Ca1 F6 Mg1 Zn1 in P-31c | r2SCAN meta-GGA | effective mass of electrons in the (001) plane: 0.56 m0 | electron effective mass along [001]: 0.60 m0
Co1 Ga1 Nb4 in P4/mcc | r2SCAN meta-GGA | partial DOS of Nb 4d states at E_F per eV and Nb atom: 0.90 | partial DOS of Co 3d states at E_F per eV and Co atom: 0.82 | partial DOS of Ga 4s states at E_F per eV and Ga atom: 0.021 | partial DOS of Ga 4p states at E_F per eV and Ga atom: 0.20
Al2 Co1 Ir2 Mn1 Zr2 in P-4m2 | r2SCAN meta-GGA | lightness (L*): 72 | CIE a*: 1 | CIELAB yellow-blue coordinate b*: -3 | CIE 1976 a,b chroma: 4
Co1 Ni2 Rh9 in P4/mmm | r2SCAN meta-GGA | n(Co 3d) per atom summed over filled states: 7.5 | cobalt 3d band centre (filled states only, Fermi level at zero): -3.00 eV | n(Ni 3d) per atom summed over filled states: 8.7 | nickel 3d band centre (filled states only, Fermi level at zero): -2.21 eV | n(Rh 4d) per atom summed over filled states: 8.2 | rhodium 4d band centre (filled states only, Fermi level at zero): -3.01 eV